First-principles data

Formula & Symmetry & Functional & Cell volume per atom [Å^3/atom] \\
\hline
V4InGaC2 & P-6m2 & r2SCAN & 12.5 \\